Simulation summary

At the r2SCAN+rVV10 level, U<sub>2</sub>MnK<sub>2</sub>Te<sub>6</sub> (space group C2/m) shows a Fermi-level density of states g(E<sub>F</sub>) in the presence of SOC of 0.21 per eV per atom. According to r²SCAN, Mn<sub>9</sub>TaHf<sub>2</sub> (space group R-3m) has a Fermi-level density of states g(E<sub>F</sub>) in the presence of SOC of 0.71 per eV per atom and an atomization energy per atom with SOC of 4.03 eV per atom.